Compound	Case	Theory	Remark	Result
indium gallium oxide (amorphous, 1 In per 5 Ga)	O atom (bonded to 2 In and 1 Ga; 3.10 Å from the defect) at interstitial H (charge +1; as a hydroxyl; nearest metals Ga at 2.3 Å, Ga at 2.4 Å, Ga at 2.5 Å, Ga at 2.8 Å and Ga at 3.4 Å)	HSE06 on r2SCAN geometries	such values missed their lab check; a learned potential made the glass; includes a lasting rearrangement of the glass	NQCC C_Q for ¹⁷O 3.94 MHz
gaseous Fe(CO)3(NMe3)⁺	quartet, cation of: tricarbonyl(trimethylamine)iron	PBE0-D3(BJ)//ωB97X-D3(BJ)	a ground state's spin is unsure	electronic energy difference E(doublet) − E(quartet) 0.17 eV
amorphous HfO$_{2}$ with 6.7 OH/nm²	reaction [C4H4N]* + Hf(NMe2)4 → NMe2* + [C4H4N]Hf(NMe2)3 (Hf(NMe2)4 = tetrakis(dimethylamido)hafnium) at a full inhibitor layer of pyrrole (bound by pyrrole + OH* → C4H4N* + H2O; 3.3 per nm²), surface cell area 1.19 nm², p = 10 Pa	transition-state theory on HSE06-D3(BJ)//r2SCAN+rVV10	not checked against measurements; from a constrained structure, not a true saddle; in the adsorbed product the ligand only bridges to the surface; one patch of a glass that a learned potential made; other bonds change too; the constraint may raise the top; with estimated vibrations	log10 of the net rate per site in s⁻¹ at 150 °C, ignoring competing reactions -14.8; log10 of the net rate per site in s⁻¹ at 250 °C, ignoring competing reactions -13.4; log10 of the net rate per site in s⁻¹ at 350 °C, ignoring competing reactions -12.5
Sc_Ga–Sc_Ga pair at the 180° (21$\bar{3}$0) domain wall in wurtzite GaN	kinked IDB*, kink spacing 2½ cells, migrating by kink motion, charge state 0, defect at fractional coordinates (0.333, 0.667, 0) and (-0.667, -0.333, 0) of the nonpolar parent cell, one defect per 87 Å² of wall	r2SCAN on r2SCAN+rVV10 geometries	not checked against measurements	E$_{b}$ to the domain wall (positive if attractive) 0.109 eV; absolute value of the defect energy difference between the two domains 0.000 eV
pristine TiN(100)	F atom (bonded to C; one of 4 alike) of intact adsorbed hexafluorobutadiene, adsorbate coverage of 0.86 per nm²	RPBE ΔSCF on r2SCAN+rVV10 geometries	its lab check passed, but had no case like this; partly dissociated, with a bond stretched by over 18%; at best metastable, as a reacted form is lower	F 1s XPS peak position on a Fermi-referenced binding-energy scale calibrated with one measured line 686.77 eV
pristine NiAl(110)	surface Ni atom (bonded to 6 Al and 4 Ni, and to C of the adsorbate; level with the adsorbate-free surface's top heavy atom) beside intact adsorbed MgCp2, adsorbate coverage of 1.08 per nm²	r2SCAN ΔSCF on r2SCAN+rVV10 geometries	its lab check passed, but had no case like this; partly dissociated, with a bond stretched by over 18%	Ni 2p3/2 XPS peak position on a Fermi-referenced binding-energy scale calibrated with one measured line 852.75 eV; ΔBE(Ni 2p3/2) vs. the substrate peak -0.12 eV; Ni 2p3/2 core-level shift excluding final-state screening, relative to the same line of the substrate -0.06 eV; Ni 2p3/2 core-level shift from the substrate line (final-state part only) -0.06 eV
the reactant complex of the gas-phase reaction Ru(cyclo[CHCHCHCHN])(EtCp) + Si(OH)4 → Ru(cyclo[CHCHCHCHN])(OSi(OH)3) + EtCpH	singlet; second reactant: a molecular model of a silanol, in a model with no Si-H; surface modeled: silica; EtCpH: 1-ethylcyclopentadiene	r2SCAN-D4//ωB97X-D3(BJ)	not checked against measurements	ΔH(298 K) relative to separated reactants -52.8 kJ mol⁻¹
the reaction CH3* → CH2* + H* on Ni/Si-terminated NiSi(111)	-	rev-vdW-DF2	not checked against measurements	Δ$_{r}$E for separately adsorbed species 0.17 eV